Simulation summary

According to r²SCAN+rVV10, the band of the Si-O stretch of O bonded to Hf and Si (mixed with the antisymmetric Hf-O stretch of O bonded to Hf and Si; Si-O stretch of OH bonded to Si; the lower in wavenumber of 2 such; one mode per cell) at the reacting site after the step O-H* + O-HfI3* → (O)2HfI2* + HI (earlier: HfI4 binds at O-H and loses I as HI) on amorphous SiO2 with 4.1 OH per nm² (1.5 nm² cell) (remark: not checked against measurements; one small patch, and a learned potential made the glass; the product may have lower forms) has an infrared intensity (per cell, field normal to the surface) of 0.3 km/mol.